Crystal; Space group; Case; Theory; Remark; Result
amorphous In-Ga-Zn oxide (In:Ga:Zn = 1:4:1); -; "O atom (bonded to 3 Ga; 2.75 Å from the defect) (the higher in coupling of 2 such) at interstitial H (charge -1; as H on metal; nearest metals Ga at 1.7 Å, Zn at 1.8 Å, Ga at 2.8 Å, Ga at 3.0 Å and Ga at 3.1 Å)"; DFT (r2SCAN); "such values missed their lab check; a learned potential made the glass; usually not the lowest form at this charge"; "¹⁷O quadrupolar coupling constant C_Q 4.42 MHz; η (EFG) 0.38"
am-In2O3; -; "O atom (bonded to 4 In; 3.78 Å from the defect) at interstitial H (charge -1; as a hydroxyl; nearest metals In at 2.3 Å, In at 2.6 Å, In at 2.7 Å, In at 2.9 Å and In at 3.0 Å)"; DFT (r2SCAN); "such values missed their lab check; a learned potential made the glass; metals trap two of the electrons, and in HSE06 such forms are almost never as stable as charge +1; includes a lasting rearrangement of the glass"; "¹⁷O quadrupolar coupling constant C_Q 4.01 MHz; η (EFG) 0.53"
MgZn7Se8; F-43m; P on Zn's site, an ordered alloy, on the 24g site with 4 Se neighbours at a mean 2.46 Å; r2SCAN with HSE06 band edges; such peaks were too low in GaN; luminescence peak if a centre of charge 0 captures a hole radiatively 0.77 eV
Mo-doped Zn2SnO4 (P4122), 12.5% Mo_Zn, 3.1×10²¹ cm⁻³; -; periodic array of neutral dopants, site beside 6 O, at the undoped r2SCAN lattice, no spin-orbit coupling; LAK on r2SCAN geometries; not checked against measurements; EF − E_CBM of the pure host at equal electron concentration with a homogeneous compensating background charge 1.916 eV
a-GaZnO (Ga:Zn = 2:1); -; O atom (bonded to 1 Ga and 2 Zn at 1.83 to 1.94 Å), defect-free, quenched sample 8; r2SCAN with semicore states; "such values missed their lab check; a learned potential made the glass"; ¹⁷O quadrupolar coupling constant C_Q 4.06 MHz
amorphous indium gallium zinc oxide with an atomic ratio of In:Ga:Zn = 5:1:6; -; "O atom (bonded to 2 In and 2 Zn; 3.47 Å from the defect) at an O vacancy holding two H (charge 0; as one H on metal and a hydroxyl; the missing O was bonded to 2 In and 1 Ga; nearest metals Ga at 1.9 Å, In at 2.3 Å, In at 2.5 Å, Zn at 3.2 Å and Zn at 3.8 Å)"; DFT (r2SCAN); "not checked against measurements; a learned potential made the glass; it may ionize in a larger cell; with the core hole its sign may differ"; "initial-state O 1s core-level shift (CLS) from the mean O binding energy in the defect-free film 0.26 eV; initial-state oxygen 1s core-electron binding energy minus that of the same atom without the defect -0.15 eV"
baddeleyite-type hafnia; -; C_O-W_Hf, charge -2, spin 1, on the O site with 4 Hf at a mean 2.20 Å, about C1 symmetry, nucleus: Hf with 7 O at 2.03 to 2.27 Å, 3.92 Å from the atom with the most spin; r2SCAN on HSE06 geometries; -; spin density integrated over the atom's Voronoi cell 0.010 electrons
perovskite BaTiO3 with 4 Nd for Ba and 4 Al for Ti in 8 formula units; -; one quasi-random cell, stress-free, space group Cc; DFT (PBEsol); not checked against measurements; "lowest zone-center optical phonon frequency of the 40-atom cell without LO-TO splitting 60 1/cm; max. optical phonon freq. at Γ (40-atom cell, no NAC) 795 1/cm"
a-GaZnO (Ga:Zn = 5:1); -; "O atom (of a hydroxyl; neighbours Ga at 1.83 Å (which has 4 O), Ga at 2.06 Å (5 O); H at 0.973 Å; 0.97 Å from the defect) at interstitial H (charge +1; as a hydroxyl; nearest metals Ga at 2.4 Å, Zn at 2.6 Å, Ga at 2.6 Å, Zn at 3.1 Å and Ga at 3.1 Å)"; r2SCAN ΔSCF; "a learned potential made the glass; includes a lasting rearrangement of the glass; without the cell's charged background, about 0.2 eV higher per unit of positive charge"; O 1s chemical shift in binding energy, referenced to the average of all O sites in the defect-free film 1.44 eV
restructured form of amorphous SiO2 with F; -; one impact of a neutral 25 eV Kr atom, incident along the normal, on a line that passes 0.56 Å from F 1.4 Å below the top and 0.92 Å from Si 2.3 Å below the top, slab at 0 K, at the moment of the greatest force on the projectile; RPBE on r2SCAN geometries; "not checked against measurements; one trajectory, not a mean; a learned potential made the glass"; relative potential energy (reference: substrate at rest, projectile far from the surface) 6.17 eV
Si3Ge (P-4m2) with Be on 2.08% of the Si sites (7.5×10²⁰ cm⁻³); -; ordered alloy, periodic array of neutral dopants, site beside 2 Si and 2 Ge, at the undoped r2SCAN lattice, site symmetry mm2, no spin-orbit coupling; DFT (r2SCAN); "not checked against measurements; another form is close in energy, and other methods may prefer it"; "band velocity at EF normalised to the undoped value after correction for band folding by the dopant array 0.96; unfolded spectral weight at the Fermi level 83 %; fraction of the band's weight on beryllium at the Fermi surface 5.1 %; Fermi-surface band character from the original atom on the dopant site, before substitution 1.4 %"
Pd2Al3; P-3m1; D513 structure, in shear on (10-11) along [-12-10], other stresses relaxed; DFT (PBEsol); "not checked against measurements; the indices depend on the axes' setting, which may be turned 180° about c from the usual one; in r2SCAN an instability sets in before the peak"; critical engineering shear strain at the stress peak 24.5 %
surface decomposition of C2H5* to CH3CH* + H* on the Al termination of Ni2Al3(10-11); -; -; RPBE//rev-vdW-DF2; -; Ea from the adsorbed reactant 1.52 eV
reaction Ru(hfac)2(CO)2* → Ru(hfac)(CO)2* + hfac* on Ru(0001) precovered with 23.9 B per nm²; -; 1.59 nm² cell, hfac: hexafluoroacetylacetonate; rev-vdW-DF2; "this method missed its lab check on clean surfaces' barriers; the surface itself rearranges; the search may have missed a lower arrangement of the layer; only an estimate, as no saddle converged"; "Ea from the adsorbed reactant 1.10 eV; apparent activation energy relative to the gas-phase reactant -0.09 eV"
diffusion of the Co self-interstitial along the coincidence interface of B20 CoSi(001) with Ta-terminated WC-type TaN(0001); -; matched at 8:21 surface cells, rotated by 0°, TaN strained by -0.5% and -1.5%; RPBE; "the same calculation in r2SCAN missed its lab check; an idealized interface; the defect's lowest form includes an antisite, and might come apart; not relaxed in its magnetic state; the interface was relaxed in a higher electronic state"; energy of the defect at the boundary minus that of the same defect in bulk CoSi -2.97 eV
interstitial O defect in the near-interface region of a SiO2/4H-SiC(11-20) stack; -; 0.8 Å into the amorphous SiO2 from interface 1, bonded to 2 Si at charge +1, bonded to 2 Si at charge -2, Fermi level at the VBM of 4H-SiC, against O2 molecules; HISS; "one site in one model; the defect moves or rebonds away from this site; not checked against measurements"; formation energy, charge state 0 0.52 eV
amorphous HfOF2 (a-HfOF2); -; reaction Hf* + 4 F* + 2 HNMe2(g) → Hf vacancy + HfF2(NMe2)2(g) + 2 HF(g) at a top Hf atom (originally bonded to 6 F), 1.39 nm² cell; ωB97M-V//r2SCAN+rVV10; "r2SCAN+rVV10 missed its lab check on which materials etch; one site of one small amorphous model"; net reaction energy per atom removed 5.31 eV
ordered In0.25Al0.75As; P-43m; C_i center, an ordered alloy; hybrid DFT (HSE06); "a lower state may be missing; this method missed its lab check"; maximum stable charge state, q_max 1 e
elementary step Al(CH3)3(ads) + CuCl(ads) → Al(CH3)3Cl(ads) + Cu(ads) on η2-CuAl(001) (Al/Cu termination, axes b < c < a); -; -; harmonic transition-state theory on optB88-vdW//rev-vdW-DF2; "the same calculation in rev-vdW-DF2 missed its lab check on barriers; only an estimate, as no saddle converged; further bonds break past the saddle"; "log10 k_fwd (s⁻¹ per site, unit coverages) at 200 °C 6.7; log10 k_fwd (s⁻¹ per site, unit coverages) at 300 °C 7.8; log10 k_fwd (s⁻¹ per site, unit coverages) at 400 °C 8.6; log10 of the reverse rate constant in s⁻¹ at 300 °C, per site at unit coverages 10.4"
protolytic elimination of HCl from WCl4F + HF to form WCl3F2 in the gas phase; -; -; ωB97M-V//ωB97X-D3(BJ); "this method missed its lab check on transition metals' reaction enthalpies; strong spin-orbit coupling is left out"; "molar reaction enthalpy ΔrH at T = 298 K -20.0 kJ mol⁻¹; Gibbs free energy of reaction at 100 °C and 1 bar -21.1 kJ mol⁻¹; Gibbs free energy of reaction at 200 °C and 1 bar -21.5 kJ mol⁻¹; Gibbs free energy of reaction at 300 °C and 1 bar -21.8 kJ mol⁻¹; Gibbs free energy of reaction at 400 °C and 1 bar -22.2 kJ mol⁻¹"
fluorinated wurtzite ZnO(10-10) with 11.9 F/nm²; -; ligand transfer F* + MoO2Cl2 → Cl* + MoO2FCl, which hands Cl to a top Zn atom (originally bonded to 4 F and 1 O), 1.34 nm² cell; HSE06-D3(BJ)//r2SCAN+rVV10; "not checked against measurements; the surface is metastable, as it has a lower form"; ΔE_min of the bound states found relative to the separated reactants -1.55 eV
amorphous indium gallium zinc oxide with an atomic ratio of In:Ga:Zn = 1:2:1; -; "O atom (bonded to 2 Ga and 2 Zn; 3.50 Å from the defect) at an O vacancy (charge +2; the missing O was bonded to 2 Ga and 1 Zn; nearest metals Ga at 2.5 Å, Zn at 2.7 Å, Ga at 2.7 Å, Ga at 2.9 Å and Ga at 3.1 Å)"; LAK on r2SCAN geometries; "such values missed their lab check; a learned potential made the glass"; ¹⁷O quadrupolar coupling constant C_Q -2.89 MHz
bare WC(0001), ending in W; -; ordered monolayer of the amine C18H39N (R-NH2 → RNH2*, R = octadecyl), 5.47 molecules per nm², 2 per cell; rev-vdW-DF2; "this kind of calculation missed its lab check; such tilts were far too large"; average chain tilt angle with respect to the surface normal 15 deg
F-covered Ag(100) at a coverage of 9.0 F atoms/nm², starting from the clean surface; -; 1.33 nm² cell; rev-vdW-DF2//r2SCAN+rVV10; r2SCAN+rVV10 missed its lab check on level shifts; "Φ 7.08 eV; modification-induced work function change, ΔΦ 2.55 eV"
reaction Co(acac)2* → Co(CH3C(O)CHC(CH2)O)(acac)* + H* on Co/Si-terminated CoSi(100) precovered with 20.5 Co per nm²; -; 1.56 nm² cell, acac: acetylacetonate; rev-vdW-DF2; this method missed its lab check on clean surfaces' barriers; "Ea from the adsorbed reactant 0.34 eV; apparent activation energy relative to the gas-phase reactant -3.51 eV; ETS(covered) − ETS(clean), both relative to the gas phase -1.22 eV"
one zinc atom incorporated on the silicon sublattice of TiSi at 3.4 Å below the Si/Ti-terminated (210) face; -; axes b < c < a; rev-vdW-DF2; this method missed its lab check on pure metals; "substitution energy of Zn for Si relative to bulk Zn and bulk Si 1.27 eV; ΔE_seg (this site minus the equivalent site at 5.0 Å depth) 0.09 eV"
diamond(111) fully capped with H (one H per top C, 1.0 ML); -; etch step (*C)3CH + H2O(g) → (*C)2CH(OH) + *CH (H2O breaking the C-C back bond), 0.88 nm² cell; r2SCAN+rVV10; not checked against measurements; "adsorption energy of the pre-reaction complex (negative if exothermic) -0.13 eV; E_rxn (product minus isolated reactants) 5.38 eV; relative energy of the product at the best site found (separated reactants as zero) 5.30 eV"
copper dialuminide (CuAl2); I4/mcm; vacancy-assisted Y migration, on Al's site, paired with a vacancy of Al, rich limits set by the pure elements or spontaneous vacancies, ignoring other compounds; optB86b-vdW on r2SCAN geometries; "the same calculation in r2SCAN missed its lab check; an upper bound; diffusion in real samples may be far faster"; "diffusion activation energy at the equilibrium vacancy concentration under Cu-rich conditions 1.69 eV; diffusion activation energy at the equilibrium vacancy concentration under Al-rich conditions 1.93 eV"
F-terminated m-HfO2(-111) (18.3 F nm⁻²); -; "reaction Hf(OiPr)4* → Hf vacancy + Hf(OiPr)4(g) at a top Hf atom (originally bonded to 6 F; already out on the surface, 6.3 Å from its lattice site), in a rebuilt form of the surface, 1.31 nm² cell"; RPBE//r2SCAN+rVV10; "not checked against measurements; includes a rearrangement of the surface; the surface has many rebuilt forms, and lower ones may exist; the surface is metastable, as it has a lower form"; ΔE_des of the etch product -0.33 eV
cubic gallium arsenide; -; Be_Ga-V_As, net spin 1 μB at charge -1 and 0 μB at charge -2; hybrid DFT (HSE06); "one charge is never the lowest (negative U); the pair isn't bound at some charges; one vibration describes it poorly; such values missed their lab check"; "HR factor, q = -1, starting at the q = -2 geometry 44; effective vibrational quantum ħΩ at charge -1 along the generalized coordinate Q between charge states -1 and -2 8 meV; HR factor, q = -2, starting at the q = -1 geometry 36; effective vibrational quantum ħΩ at charge -2 along the generalized coordinate Q between charge states -1 and -2 13 meV; PL band width W(0 K) for hole capture by the -2 state 0.12 eV"
Ti-O bond breaking by H2O in the water-solvated Ti(OH)3-OTi(OH)3 cluster model of TiO2; -; 6 further explicit waters, in pure water, hydrolysis; LC-ωPBE-D3(BJ)/SMD//B3LYP-D4; "this method missed its lab check; the change with temperature is unreliable; the metal has fewer neighbors than in many solids, so may react far more easily than its film; the metal may hold too few waters; ωB97M-V's barriers on metals are below measured ones; forms with a further bridge, which can be much lower, were left out"; "log10 of the per-bond transition state theory rate in s⁻¹ at 80 °C in pure H2O 7.4; log10 of the per-bond transition state theory rate in s⁻¹ at 160 °C in pure H2O 6.2"
(Mg, Hf) co-doped layered hexagonal GaN with 16.7% Mg and 16.7% Hf on the cation sites, layers held flat; -; clamped to the wurtzite phase's (0001) plane at +2% biaxial strain, one quasi-random Ga32Mg8Hf8N48 cell; r2SCAN+rVV10; -; "Bader charge of Ga (average) 1.68 e; Bader charge of Mg (average) 1.70 e; Bader charge of Hf (average) 2.35 e; Bader charge of N (average) -1.80 e"